Simulation summary

In experiments on Cu (Fm-3m), the mean surface energy is 1.65 J/m² (solid-vapour). We ran LDA on rescaled PBEsol geometries on a (301)-oriented surface of Cu (copper) in Fm-3m (unreconstructed (100) vicinal) (remark: not checked against measurements) and found that its surface energy γ is 2.1 J m-2.